When cubic Ga₃In₂Y₃O₁₂ [Ia3̄d] is calculated with DFT-r2SCAN, the Ga 4s electron count per atom (filled states) is 0.5, the band center ε_4s − E_VBM of occupied Ga states is -5.13 eV, the Ga 4p electron count per atom (filled states) is 0.8, the band center ε_4p − E_VBM of occupied Ga states is -3.03 eV, the O 2p electron count per atom (filled states) is 5.0 and the band center ε_2p − E_VBM of occupied O states is -1.92 eV.
We ran r2SCAN+U+rVV10 on monoclinic CoMgBr₄ [C2/m] and found that its nearest-neighbour bond length d(Co–Br) is 2.61 Å and its nearest-neighbour bond length d(Mg–Br) is 2.66 Å.